Computed values

Calculations on an O atom (bonded to 2 Ga and 1 Zn; 3.94 Å from the defect) at interstitial H (charge -1; as a hydroxyl; nearest metals Zn at 2.6 Å, In at 2.8 Å, In at 2.8 Å, Zn at 2.9 Å and Zn at 3.1 Å) in amorphous InGaZnO4 of low density (4.75 g/cm³) with HSE06 on r2SCAN geometries (remark: such values missed their lab check; a learned potential made the glass; it may ionize in a larger cell; metals trap two of the electrons, and in HSE06 such forms are almost never as stable as charge +1) yield a ¹⁷O quadrupolar coupling constant C_Q of 5.87 MHz. Calculations on an Mg atom dissolved interstitially in amorphous AlN (charge +2, mean over cells) with HSE06 on r2SCAN geometries (remark: not checked against measurements; a learned potential made the glass) yield a barrier to diffuse 10 Å from its lowest-energy site of 2.76 eV. With r²SCAN, we obtain for a Li interstitial defect in cassiterite (SnO₂) (in the lowest form on its migration path) (remark: not checked against measurements) a lowest eigenvalue of the elastic dipole tensor in charge state +1, with the Fermi level at the VBM (positive for lattice expansion) of 2.1 eV, a second-largest principal value of the elastic dipole tensor Pij at q = +1 with the Fermi level at the valence band edge (positive sign for expansion) of 6.1 eV and a highest elastic dipole principal value for the defect with charge +1, Fermi level at the top of the valence band (expansion positive) of 6.1 eV. Calculations on wurtzite GaN ((0001) film at -3% biaxial strain) with GGA-PBEsol (remark: not checked against measurements) yield a vL along c at constant D of 8.39 km s⁻¹.